Compound & Symmetry & System & Functional & Remark & Result \\
\hline
Mg3SSe2 & Immm & (001) surface, 11.4 Å film & DFT-PBEsol & - & E$_{surf}$ 0.75 J/m2 \\
CoPd$_8$ intermetallic & I4/mmm, #139 & - & PET-OMat-S (machine-learned potential) & - & bulk modulus B$_0$ 158 GPa \\
InGa$_5$Sb$_6$ (indium gallium antimonide) & P$\bar{4}$m2, #115 & - & DFT-r2SCAN & - & unit cell dimension a 4.383 Å; lattice parameter c 18.64 Å \\
CdCu$_2$S$_4$Si & Pmn2$_1$, #31 & Te atom occupying a S lattice site (site 2 of 3), sublattice concentration 1/16 & DFT-HSE06 & - & substitution energy 1.21 eV \\
Cu$_2$MgSe$_4$Si & I$\bar{4}$2m, #121 & Ge atom occupying a Si lattice site, sublattice concentration 1/4 & DFT-r2SCAN & - & unit cell dimension a 5.689 Å; lattice parameter c 10.92 Å; average distance from the dopant site to its 4 nearest neighbors 2.395 Å; atomic volume change ΔΩ/Ω$_0$ 0.775 % \\
Ba$_2$CdO$_2$S$_2$Zn & P3m1, #156 & (11$\bar{2}$0)-oriented surface, t$_{film}$ = 10.2 Å & DFT-PBEsol & - & E$_{surf}$ 0.50 J/m2 \\
CaHgO2 & P63/mmc & (11-20) surface, 5.3 Å film & SOGGA & - & ionization energy 4.45 eV \\
CaRuPtSi$_2$ (calcium ruthenium platinum silicide) & I$\bar{4}$m2, #119 & - & DFT-r2SCAN & - & unit cell dimension a 4.096 Å; lattice parameter c 10.04 Å \\
In$_2$GaAl$_3$P$_6$ (indium gallium aluminum phosphide) & P3m1, #156 & Hf atom occupying an In lattice site (site 1 of 2), sublattice concentration 1/6 & MS1 & doubtful: it includes the strain energy of another functional's geometry & substitution energy 0.16 eV \\
Sc$_2$TiVO$_6$ (scandium titanium vanadium oxide) & R3, #146 & - & DFT-PBEsol & not the ground state & bulk modulus B$_0$ 199 GPa \\
MgZnGa intermetallic & C2/m, #12 & (100)-oriented surface, t$_{film}$ = 11.3 Å & DFT (LDA) & - & electron work function 3.89 eV \\
GaBPSb & P3m1 & - & DFT (LDA) & - & calculated widest gap in the density of states around E$_F$ 0.580 eV; calculated HOMO-LUMO gap 0.580 eV \\